First-principles data

Formula & Space group & Theory & Result \\
\hline
tetragonal RuFeCaAs$_{2}$ & I-4m2, no. 119 & r2SCAN meta-GGA & mean net atomic charge of Ca from Bader analysis 1.45 e; mean net atomic charge of Fe from Bader analysis 0.53 e; mean net atomic charge of Ru from Bader analysis -0.32 e; mean net atomic charge of As from Bader analysis -0.83 e \\
monoclinic KCsGeTeS$_{2}$ & C2/m, no. 12 & r2SCAN+rVV10 & energy above the ground-state hull 13 meV atom⁻¹; E$_{coh}$ per atom 3.41 eV/atom; calculated density 3.58 g/cc; spin-orbit-corrected formation energy per atom -1.009 eV/atom \\
monoclinic AlCaCl$_{5}$ & C2/c, no. 15 & r2SCAN+rVV10 & splitting of the top two valence bands 0.00 eV \\
orthorhombic In$_{2}$PdMg$_{3}$ & Cmmm, no. 65 & r2SCAN meta-GGA & ratio of absorption cross-section to particle volume for a small sphere suspended in water at wavelengths of 400 to 700 nm 12 μm²/μm³; ratio of absorption cross-section to particle volume for a small sphere suspended in water at wavelengths of 700 to 1350 nm 1.7 μm²/μm³ \\
tetragonal Ir$_{3}$RuCa$_{2}$Si$_{4}$ & P-4m2, no. 115 & r2SCAN meta-GGA & unscreened intraband plasma energy 4.44 eV; lowest unscreened intraband plasma energy over electric-field directions 3.01 eV; lowest bulk plasmon energy 19.30 eV; plasmonic quality factor −ε$_{1}$/ε$_{2}$ at 633 nm 0.10; solar-weighted absorptance of an optically thick sample 41 %; light transmittance τ$_{v}$ of a 10 nm layer 26 % \\
rhombohedral Sc$_{3}$Se$_{4}$ & R-3m, no. 166 & r2SCAN+rVV10 & ratio of absorption cross-section to particle volume for a small sphere suspended in water at wavelengths of 400 to 700 nm 6.0 μm²/μm³; ratio of absorption cross-section to particle volume for a small sphere suspended in water at wavelengths of 700 to 1350 nm 9.2 μm²/μm³ \\
Zn2GaAl2 & C2/m & r2SCAN meta-GGA & Fermi-level density of states 0.35 per eV per atom \\
orthorhombic NiTa$_{2}$B$_{2}$ & Immm, no. 71 & r2SCAN meta-GGA & interband ε$_{2}$ averaged over 800–2500 nm 32 \\
NaCuS2 & Pnnm & r2SCAN shifted to the HSE06 gap & direct optical absorption onset E$_{onset}$ at 10 μm⁻¹ 2.05 eV; ideal solar cell efficiency for a 0.5 μm thick absorber with direct absorption only 15.1 % \\
RbAuThTe3 & Cmcm & r2SCAN+rVV10 & mean energy of the filled thorium 5f states measured from the valence band edge -1.28 eV; n(Te 5s) per atom summed over filled states 1.7; mean energy of the filled tellurium 5s states measured from the valence band edge -10.76 eV; n(Te 5p) per atom summed over filled states 4.6; mean energy of the filled tellurium 5p states measured from the valence band edge -2.23 eV \\
ThPdAl & P-62m & r2SCAN meta-GGA & computed E$_{gap}$ with SO coupling 0.00 eV \\
triclinic Al$_{2}$Zn$_{3}$Ag$_{7}$ & P-1, no. 2 & r2SCAN meta-GGA & bare plasma frequency ω$_{pl}$ 6.18 eV; rms Fermi velocity ⟨v_F²⟩^(1/2) 10.0 ×10⁵ m/s; resistivity–mean free path product (ρλ) 13.6 ×10⁻¹⁶ Ω m²; minimum unscreened plasma frequency 5.46 eV; maximum plasma energy ħω_p 6.99 eV; best-axis ρλ 10.9 ×10⁻¹⁶ Ω m² \\